Simulation summary

Crystal & Case & Theory & ⟨d(N–W)⟩ over 3 W neighbors of the defect N [Å] & ⟨d(Cl–W)⟩ over 3 W neighbors of the defect Cl [Å] \\
\hline
2H-WSe$_2$ & chlorine-for-selenium substitution next to a nitrogen-for-selenium substitution (ClSe–NSe), 2H structure, cell fixed at measured values, net charge 0, local symmetry C_3v & PBEsol & 1.994 & 2.528 \\